| crystal | space group | system | theory | result |
|---|---|---|---|---|
| ZnBeSiO4 | I2_12_12_1 | - | r²SCAN | magnetic moment per atom 0.00 μ_B/atom |
| Sr3MnTa2O9 | P-3m1 | - | r²SCAN+U+rVV10 | ΔHf -3.23 eV per atom |
| RbAuS3 | C2/c | - | r²SCAN+rVV10 | volume per atom 26.8 A^3/atom |
| Mn6PtSn6 | Amm2 | - | r²SCAN+rVV10 | ΔHf -0.06 eV per atom |
| LiBaInP2 | P2_1/c | - | PBE | theoretical density 4.21 g cm⁻³; energy above the convex hull of competing phases -49 meV per atom; cohesive energy Ec 3.33 eV per atom |
| NaLuO2 | R3m | - | HSE06 | calculated band gap Eg 5.13 eV |
| MnIn2GaO6 | R3m | double counting: following, kelvin: 600 | PBEsol+DMFT at 600 K | magnetic-ion contribution to the states at the poorer edge of that gap 61 % |
| Li2Si2S5 | I-4 | - | r²SCAN | calculated band gap Eg 4.19 eV |
| tantalum dihydride | Fm-3m | - | r²SCAN | modulus of rigidity 77 GPa; E 206 GPa |
| Fe2W2O9 | I4/m | - | PBE | calculated smallest valence-to-conduction band separation at the same k-point 1.61 eV |
| (NS2F2)(BF4) | Imm2 | - | r²SCAN+D4 | calculated band gap Eg 2.62 eV |
| BiCdO2I | C2/m | - | PBE | magnetic moment per atom 0.00 μ_B/atom |
| Th2SbON | I-4m2 | - | DD-r²SCANH with spin-orbit coupling | calculated band gap Eg 0.84 eV |
| lutetium hafnate | P1 | - | HSE06 | calculated band gap Eg 5.52 eV |
| Rb2TeSe4 | Cmcm | - | r²SCAN+rVV10 | ΔHf -0.75 eV per atom |
| Cr2VSe3 | P6_3/mcm | - | r²SCAN | calculated band gap Eg 0.00 eV |